DFT results

Calculations on Al(N(CH3)2)(MeCp) adsorbed on Al-terminated D023-ZrAl3(110) with rev-vdW-DF2 yield a closest Al(ads)–Zr(surf) contact of 2.75 Å, a shortest Al-Al bond length at the adsorbate/surface interface of 2.79 Å, a closest C(ads)–Al(surf) contact of 2.44 Å, a closest N(ads)–Al(surf) contact of 2.04 Å, a maximum C-C bond length within the adsorbate of 1.49 Å and a maximum Al-C bond length within the adsorbate of 2.52 Å.